Simulation summary

crystal & symmetry & functional & remark & calculated band gap [eV] \\
\hline
ordered InAl$_{0.5}$Ga$_{0.5}$BAs$_3$ & P1, no. 1 & HSE06 & - & 0.98 \\
As$_3$Ga$_2$In & P3m1, no. 156 & HSE06 & - & 0.69 \\
Hf$_2$S$_4$Se$_2$Sn & P-3m1, no. 164 & vdW-DF-cx & - & 0.29 \\
Cr2MoFe & Fm-3m & r2SCAN & not the ground state; doubtful & 0.00 \\